optB88-vdW//rev-vdW-DF2 run on surface reaction SiI3OC(CH3)(CHC(CH3)(O))(ads) → acac(ads) + SiI3(ads) on CoSi2(111) with Si termination, acac: acetylacetonate (remark: not checked against measurements; a lower, chelated state may have been missed) finished: reaction energy for separately adsorbed reactants and products = -0.62 eV
B2GP-PLYP-D3(BJ)//ωB97X-D3(BJ) run on gas-phase dissociative ionization e⁻ + Ta(tBu)Cl4 → TaCl4⁺ + tBu + 2 e⁻ (remark: not checked against measurements) finished: thermochemical reaction threshold ΔE(0 K) = 9.11 eV
r2SCAN+rVV10 run on lanthanum-doped zinc blende Ga0.75Sc0.25N, 12.5 at.% on the cation sublattice, no applied stress, one SQS realization with cell contents Ga30Sc12La6N48 finished: V/N_cation = 26.09 Å^3
PBEsol run on amorphous SiO2 with 4.1 OH per nm², band of the Si-O stretch of OH bonded to Si (mixed with the motion of the slab's own bonds; bend of OH bonded to Si; one mode per cell) at the reacting site after the step O-H* + Si2Cl6 → O-Si(SiCl3)Cl2* + HCl (SiCl3 = trichlorosilyl), 1.5 nm² cell (remark: not checked against measurements; one small patch, and a learned potential made the glass; the product may have lower forms; less sure, as it couples to atoms that were held) finished: IIR per cell (E ⊥ surface) = 0.3 km/mol
PBEsol run on rutile TiO2 with 2 Sc for Ti and 1 O vacancy in 8 formula units, lowest arrangement found, (110) film at 0% biaxial strain, space group Imm2, the ideal rutile cell's axes a ≤ b (remark: the same calculation in PBEsol on the r2SCAN+rVV10 structure missed its lab check; for one orientation of the dopants) finished: optical relative permittivity parallel to a = 5.72, ε∞ along b = 5.72, cc component of the high-frequency dielectric tensor ε∞ = 6.42
ωB97M-V//ωB97X-D3(BJ) run on the gas-phase dissociative electron attachment e⁻ + BCl3(py) → BCl3⁻ + pyridine, py: pyridine (remark: not checked against measurements) finished: thermochemical reaction threshold ΔE(0 K) = 0.72 eV
r2SCAN with semicore states run on non-crystalline In-Zn oxide of metal composition In:Zn = 1:3, O atom (bonded to 3 In and 1 Zn at 2.12 to 2.19 Å), undefected host, quenched structure no. 4 (remark: such values missed their lab check; a learned potential made the glass) finished: NQCC C_Q for ¹⁷O = 3.99 MHz
r2SCAN-D4//ωB97X-D3(BJ) run on gas-phase dissociative electron attachment e⁻ + MoCpH → MoH + Cp⁻ (remark: not checked against measurements; a ground state's spin is unsure) finished: thermochemical reaction threshold ΔE(0 K) = 1.09 eV
PBE0-D3(BJ)/SMD//B3LYP-D4 run on F⁻-induced scission of the Si-Cl bond of the halogen-etched Si model cluster Si(SiH3)3-Cl in water, 1 further explicit water, etchant at 1 mol/L, associative path (remark: this method missed its lab check; with so few waters the separated reactants lie too high, so the etchant seems too reactive) finished: Gibbs energy change ΔG for forming the prereaction complex from the separated reactants at 25 °C = 26.4 kJ mol⁻¹, G_rel of the intermediate (adduct, 25 °C, separated reactants as reference) = -53.7 kJ mol⁻¹, relative Gibbs energy of the post-reaction complex (25 °C, separated reactants as zero) = -60.0 kJ mol⁻¹
ωB97M(2)//PBE0-D3(BJ) run on gas-phase reaction AlMe2Cl(C2H4) → AlMe2Cl + C2H4 (remark: this method missed its lab check; a ligand is only loosely held) finished: DH_298 (bond dissociation enthalpy) = 35.3 kJ mol⁻¹
DD-RSH-CAM run on indium monoantimonide, boron at an interstitial site (B_{i}) finished: B–In nearest-neighbour bond length for charge +1 = 2.23 Å
HSE06 (partly with r2SCAN force constants) + T-matrix run on 3C-carborundum in F-43m, antimony replacing silicon (Sb_{Si}), charge state +1 (remark: not checked against measurements; the defect's scattering is probably a little low; a weak resonance can come from the cell's size; from a small supercell, whose images affect the defect strongly) finished: phonon frequency at the scattering resonance = 4.9 THz
scalar-relativistic CCSD(T) run on isolated H⁰–Mg⁰ atom pair, lowest state found, head-on (180° c.m. scattering), c.m. energies (remark: not checked against measurements) finished: minimum approach distance at an energy of 1 eV = 1.203 Å, minimum approach distance at an energy of 3 eV = 1.081 Å, minimum approach distance at an energy of 10 eV = 0.861 Å, minimum approach distance at an energy of 30 eV = 0.593 Å, minimum approach distance at an energy of 100 eV = 0.3435 Å, minimum approach distance at an energy of 300 eV = 0.2043 Å
transition-state theory on HSE06-D3(BJ)//r2SCAN+rVV10 run on H-terminated Si(100)-(2×1) (one H per dimer atom), etch step (*Si)2(*SiH)CF + HF(g) → (*Si)(*SiH)CHF + *SiF (HF breaking the C-Si back bond; C in place of the reacting Si atom), in-plane cell area of 1.18 nm² (remark: r2SCAN+rVV10 missed its lab check on barriers) finished: log₁₀ of the barrier-crossing rate (s⁻¹ per free site) from the gas phase at 25 °C and 1 Torr = -21.6, log₁₀ of the barrier-crossing rate (s⁻¹ per free site) from the gas phase at 250 °C and 1 Torr = -11.0, log₁₀ of the barrier-crossing rate (s⁻¹ per free site) from the gas phase at 600 °C and 1 Torr = -5.3, log10 of the rate constant in s⁻¹ for passage from the adsorbed state through the TS at 25 °C = -16.8, log10 of the rate constant in s⁻¹ for passage from the adsorbed state through the TS at 250 °C = -4.3, log10 of the rate constant in s⁻¹ for passage from the adsorbed state through the TS at 600 °C = 2.4
transition-state theory on HSE06-D3(BJ)//r2SCAN+rVV10 run on hydroxylated hexagonal La2O3(0001), with 10.0 OH per nm², reaction O-H* + O-Hf(C5H5)(NMe2)2* → (O)2Hf(C5H5)(NMe2)* + HNMe2 (later ligand exchange; following O-H* + HfCp(NMe2)3 → O-Hf(C5H5)(NMe2)2* + HNMe2; the grafted Hf is bonded to one O and one OH of the surface), 1.20 nm² cell (remark: r2SCAN+rVV10 missed its lab check on barriers; the products lie above the transition state) finished: log10(k/s⁻¹) at 100 °C = 9.6, log10(k/s⁻¹) at 200 °C = 10.3, log10(k/s⁻¹) at 300 °C = 10.7, log10(k/s⁻¹) at 400 °C = 11.0
LAK on r2SCAN geometries run on InGaZnO4 in a low-density amorphous state at 5.53 g/cm³, In atom (neighbours O at 2.14, 2.19, 2.19, 2.23, 2.32 and 2.33 Å; nearest metal Zn at 3.04 Å; 4.88 Å from the defect) at an O vacancy (charge +1; the missing O was bonded to 3 In; nearest metals In at 1.9 Å, In at 2.0 Å, In at 2.6 Å, Ga at 2.9 Å and In at 3.1 Å) (remark: a learned potential made the glass; this form is never the stable one in HSE06) finished: s-orbital spin population in the atom's PAW sphere = 0.003 electrons, p-orbital spin population in the atom's PAW sphere = 0.001 electrons, atomic d spin population ρd within the PAW radius = 0.001 electrons